Simulation summary

| Crystal | Symmetry | Case | Method | ⟨d(O–C)⟩ over 2 neighbours of the defect's second O atom [Å] | ⟨d(O–C)⟩ over 2 C neighbors of one of the defect's two O atoms [Å] |
|---|---|---|---|---|---|
| carbon | Fd3̄m | O–O defect pair (O_C–O_C), charge -2, C2h symmetry | RPBE at r²SCAN's lattice | 1.372 | 1.372 |